Formula  Case  Method  Remark  Desorption energy (E_des) of the etch product [eV]
α-AlF3(01-12) with one added AlF3 unit  reaction Al(C2H5)3* → Al(C2H5)3(g) at the added Al atom (originally bonded to 5 F), 1.92 nm² cell  ωB97M-V//r2SCAN+rVV10  not checked against measurements; a state may be metastable  2.23
Cl-terminated (-111) surface of monoclinic HfO2 with 9.2 Cl atoms per nm²  reaction Hf(DME)* + 4 Cl* → Hf vacancy + HfCl4(DME)(g) (DME = 1,2-dimethoxyethane) at a top Hf atom (originally bonded to 4 O and 3 Cl), surface area of 1.31 nm² per cell  rev-vdW-DF2//r2SCAN+rVV10  not checked against measurements; includes the strain of a crowded layer; may include a rearrangement of the surface  1.34